Computed values

crystal & space group & system & functional & result \\
\hline
C11b AlCr2 & - & under uniaxial strain of -2% in the [100] direction & hybrid DFT (HSE06) & D(E) averaged from about 0.2 eV below to about 0.2 eV above EF 0.453 states/eV per atom; average Fermi velocity 5.012 10⁵ m/s; E_strain 5.847 meV atom⁻¹; uniaxial tensile stress (negative in compression) -7.847 GPa \\
GaLiSeS & #24 & - & HSEsol & atomic volume 21.0 Å³ per atom \\